Calculated properties

single-layer α-In2Se3-structured In2S2Se with atomic planes S/In/S/In/Se from the bottom up, the polar form is the one with its fourfold metal below, uniform polarization reversal at fixed lattice, starting with the fourfold metal below and sixfold above, s is the path length over all atoms by r2SCAN+rVV10 (remark: not checked against measurements) => electrostatic potential jump across the slab at s = 0.37 Å, top minus bottom vacuum -1.40 V, electrostatic potential jump across the slab at s = 0.74 Å, top minus bottom vacuum -1.30 V, electrostatic potential jump across the slab at s = 1.12 Å, top minus bottom vacuum -1.13 V, electrostatic potential jump across the slab at s = 1.49 Å, top minus bottom vacuum -0.87 V, electrostatic potential jump across the slab at s = 1.87 Å, top minus bottom vacuum -0.54 V, electrostatic potential jump across the slab at s = 2.26 Å, top minus bottom vacuum -0.19 V